{"compound": "V7(PO4)6", "space_group": "P-1", "method": "r2SCAN+U", "largest sphere-integrated spin magnetisation [μB]": 2.23}